Simulation summary

Formula; Symmetry; Case; Method; Remark; Result
amorphous indium gallium zinc oxide with an atomic ratio of In:Ga:Zn = 1:3:2; -; "Ga atom (bonded to 5 O; 3.97 Å from the defect) at an O vacancy (charge +2; the missing O was bonded to 2 In and 1 Zn; nearest metals In at 2.2 Å, In at 2.5 Å, Zn at 2.7 Å, Ga at 3.4 Å and Ga at 3.5 Å)"; DFT (r2SCAN); "such values missed their lab check; a learned potential made the glass; includes a lasting rearrangement of the glass"; "C_Q(⁷¹Ga) -11.9 MHz; quadrupolar asymmetry parameter η_Q 0.56"
Cl_O in amorphous In-Ga oxide (In:Ga = 1:5); -; at an O site originally bonded to Ga at 1.91 Å, Ga at 2.06 Å, Ga at 2.07 Å, In at 2.33 Å, Fermi level at the conduction band minimum, against ½Cl2 and ½O2; DD-PBE0; "a learned potential made the glass; not checked against measurements; one site in one model; includes a lasting rearrangement of the glass"; "E_form, charge state +1 2.54 eV; E_form, charge state -1 3.09 eV"
InGaZnO4; P2/m; Sn on Ga's site next to interstitial O, Ga and Zn ordered in rows, charge 0, spin 1/2, about C1 symmetry, nucleus: In with 6 O at 2.14 to 2.22 Å, 4.04 Å from the atom with the most spin; hybrid DFT (HSE06); "this charge is never the stable one; the isotropic part lacks core polarization"; "principal ¹¹⁵In hyperfine coupling constant of smallest magnitude -17.1 MHz; A(¹¹⁵In) principal value (second largest in magnitude) -21.4 MHz; principal ¹¹⁵In hyperfine coupling constant of largest magnitude -21.8 MHz"
a regular Si-Si bond near the interface of SiO2 on Si(001) (model 2); -; 1.9 Å into the Si from interface 1, total charge 0, reaction: Si-Si + H2O → Si-OH + H-Si; DFT (r2SCAN); "one path at one site in one model; not checked against measurements"; "ΔE‡ (forward) 1.75 eV; reverse reaction barrier 2.20 eV; reaction energy ΔE_r (E_FS − E_IS) -0.46 eV"
gas-phase abstraction Ru(C2H5)Cp(CO)2 + CH3 → Ru(C2H4)Cp(CO)2 + CH4; -; -; transition-state theory with Eckart tunneling on r2SCAN-D4//ωB97X-D3(BJ); not checked against measurements; "decadic logarithm of the reaction rate constant in cm³ per molecule per second at 100 °C in the high-pressure limit -16.0; decadic logarithm of the reaction rate constant in cm³ per molecule per second at 200 °C in the high-pressure limit -15.5; decadic logarithm of the reaction rate constant in cm³ per molecule per second at 300 °C in the high-pressure limit -15.1; decadic logarithm of the reaction rate constant in cm³ per molecule per second at 400 °C in the high-pressure limit -14.8"
amorphous indium gallium zinc oxide with an atomic ratio of In:Ga:Zn = 3:1:1; -; "O atom (neighbours Zn at 1.93 Å (which has 4 O), Zn at 1.94 Å (4 O), Zn at 1.96 Å (4 O), In at 2.09 Å (5 O); 2.98 Å from the defect) at an O vacancy (charge +2; the missing O was bonded to 2 In and 2 Zn; nearest metals Zn at 2.2 Å, Zn at 2.7 Å, In at 2.9 Å, Ga at 3.1 Å and Ga at 3.1 Å), 1 eV broadening, energy scale calibrated to ZnO's measured peak"; r2SCAN with a full core hole; "such values missed their lab check; a learned potential made the glass"; "rising-edge energy at 0.25 Mb in the O K-edge absorption spectrum 532.15 eV; centroid energy of the O K-edge absorption spectrum between 528 and 548 eV 538.76 eV; X-ray absorption peak energy E_p (O K edge, 1st of 3 peaks) 533.4 eV; energy of the 2nd of 3 peaks in the O K-edge XANES 535.6 eV; photon energy at the 3rd of 3 O K-edge absorption maxima 542.0 eV"
amorphous In-Ga oxide (In:Ga = 2:1); -; "O atom (bonded to 3 In; 2.55 Å from the defect) at interstitial H (charge -1; as H on metal; nearest metals In at 1.8 Å, In at 2.2 Å, In at 2.5 Å, In at 3.0 Å and In at 3.2 Å)"; DFT (r2SCAN); "not checked against measurements; a learned potential made the glass; usually not the lowest form at this charge; includes a lasting rearrangement of the glass; without the cell's charged background, about 0.2 eV higher per unit of positive charge; with the core hole its sign may differ"; "initial-state O 1s binding energy relative to the average for oxygen in the defect-free film -0.64 eV; initial-state oxygen 1s core-electron binding energy minus that of the same atom without the defect -0.39 eV"
reaction InCl3(CO)(g) + e⁻ → InCl3(g) + CO⁺(g) + 2e⁻; -; -; ωB97M-V//ωB97X-D3(BJ); not checked against measurements; thermodynamic threshold energy at 0 K 14.55 eV
Al2O3 (amorphous) on (001) SnO; -; mean line of the regular O atoms inside the amorphous Al2O3 in a stack; PBEsol on HSE06+D3(BJ) geometries; one small model of the interface; standard deviation of the initial-state O 1s core-level shift across atoms 0.40 eV
initially bare Si(111), with adatoms and rest atoms (2×2), after adsorbing 3.9 H per nm²; -; removal of one surface atom as SiH2(g), 1.53 nm² cell; rev-vdW-DF2//r2SCAN+rVV10; "not checked against measurements; an upper bound"; E_removal (easiest site found, any ligands from the surface) 4.91 eV
the gas-phase dissociative electron attachment e⁻ + CFClBr → CFCl + Br⁻; -; -; CCSD(T)//ωB97X-D3(BJ); not checked against measurements; thermodynamic threshold energy at 0 K -1.49 eV
layered hexagonal AlN doped with 33.3 cat% Sc, held flat; -; clamped to the wurtzite phase's (0001) plane at +3% biaxial strain, one quasi-random Al32Sc16N48 cell; DFT (LDA); not checked against measurements; "lattice constant a 3.343 Å; cell length c 4.293 Å"